Simulation summary

We ran MACE-MPA-0 (machine-learned potential) on a Ge2SeTe(11-20) slab in No. 160 (t_film = 4.1 Å) and found that its surface energy is 0.2 J/m².
When the neutral point defect V(N) in CrHfCN in No. 8 (calculated in a cell of 32 atoms) is calculated with HSE (remark: doubtful: the moment doesn't fit the electron count, so bands are partly filled on this k-mesh), the net spin moment of the cell is 5.5 μB and the largest spin moment on one atom is 2.753 μB.
We ran r2SCAN+D3(BJ)-ATM on the point defect In(Sn) in MgCd3Sn2O8 in No. 44 (1 in every 4 substituted) and found that its substitution energy is 1.8 eV.
When the (111) surface of V in Im-3m (7.7 Å film) is calculated with MEAM (force field), the surface energy is 2.7 J/m². Experiment gives V (bcc, Im-3m) a mean surface energy of 2.5 J/m².